Computed values

reactant complex (RC) for the abstraction MoBr4(g) + SiCl3(g) → MoBr3(g) + SiBrCl3(g), quartet; r2SCAN-D4//ωB97X-D3(BJ) (remark: not checked against measurements); enthalpy at 298 K with respect to the infinitely separated reactants: -41.5 kJ/mol
Al(N(CH3)2)2I adsorbed on Al/Cu-terminated θ-CuAl2(101); detailed balance with unit sticking on optB88-vdW//rev-vdW-DF2 (remark: the same calculation in rev-vdW-DF2 missed its lab check on binding energies); log10(k_d/s⁻¹) for desorption at 200 °C: -6.7; log10(k_d/s⁻¹) for desorption at 300 °C: -2.0; log10(k_d/s⁻¹) for desorption at 400 °C: 1.2
a-In–Ga–Zn–O with cation ratio In:Ga:Zn = 2:1:3, O atom (bonded to 1 In and 3 Zn; 3.37 Å from the defect) at an O vacancy (charge +2; the missing O was bonded to 1 In, 1 Ga and 2 Zn; nearest metals Zn at 2.1 Å, Zn at 2.3 Å, In at 2.4 Å, Ga at 2.4 Å and Zn at 3.3 Å); LAK on r2SCAN geometries (remark: such values missed their lab check; a learned potential made the glass); ¹⁷O C_Q: 2.47 MHz
a-In-Zn-O (cation ratio In:Zn = 1:2), In atom (bonded to 5 O; 2.79 Å from the defect) at an O vacancy (charge +2; the missing O was bonded to 2 In and 2 Zn; nearest metals Zn at 2.2 Å, Zn at 2.7 Å, In at 2.8 Å, In at 3.0 Å and Zn at 3.1 Å); r²SCAN (remark: not checked against measurements; a learned potential made the glass; without the cell's charged background, about 0.2 eV higher per unit of positive charge; with the core hole its sign may differ); In 1s binding energy shift in the initial-state approximation, relative to the In mean in the pristine film: 0.22 eV; defect-induced initial-state shift in the In 1s binding energy of the same atom: 0.09 eV
ferroelectric orthorhombic HfO2, (Si_Hf–Si_Hf) defect complex, charge +1, spin 1/2, about C1 symmetry, nucleus: Hf with 7 O at 2.09 to 2.26 Å, 3.71 Å from the atom with the most spin; HSE06 (remark: a lower, rearranged state exists; the electron may be partly the host's own; the isotropic part lacks core polarization); isotropic hyperfine coupling constant of ¹⁷⁷Hf: -4.22 MHz; ¹⁷⁷Hf dipolar HFC A_dip (A∥ = A_iso + 2A_dip): 0.23 MHz
Si(111)-2×2 with adatoms plus rest atoms, clean, O atom (in C2H4O2; bonded to H and C) of reacted acetic acid (inserted into a surface Si-Si bond), coverage 0.65 per nm²; r2SCAN on r2SCAN+rVV10 geometries (remark: the real surface's full reconstruction is left out; other products may be lower); net Bader charge of the oxygen atom in the ground state: -1.19 e; q_Bader(O) with the core hole (hole charge included): -0.76 e; screening electrons gained by the adsorbate with the core hole (Bader count, which overstates charge transfer): 0.40
zincblende GaP (F-43m, no. 216), point defect Pt_Ga, charge +1, spin 1, about Cs symmetry, nucleus: P with 4 Ga at 2.36 Å, 5.95 Å from the atom with the most spin, mean of 2 alike; DD-PBE0 on HSE06 geometries (remark: the ground state is unsure; the isotropic part lacks core polarization); isotropic component of the phosphorus-31 hyperfine tensor: 22.9 MHz; anisotropic part of the ³¹P hyperfine tensor, (A∥ − a_iso)/2: 5.08 MHz
non-defective Al–O bond near the amorphous Al2O3/1L-MoS2 interface, 2.1 Å into the amorphous Al2O3 from interface 1, total charge 0, reaction: Al-O + H2 → Al-H + H-O; r2SCAN+rVV10 (remark: one path at one site in one model; may include a change elsewhere in the stack; the end differs between HSE06 and r2SCAN; only H's modes are counted, with one too many at the saddle; not checked against measurements); vibrational zero-point term in the forward activation barrier for ¹H: 0.039 eV; change in forward barrier height due to zero-point energy, deuterated: 0.028 eV; ZPVE correction to the reverse reaction barrier with H: -0.038 eV; change in reverse barrier height due to zero-point energy, D case: -0.027 eV; reaction-energy shift from zero-point motion for ¹H: 0.077 eV; difference in zero-point energy between products and reactants, with deuterium: 0.054 eV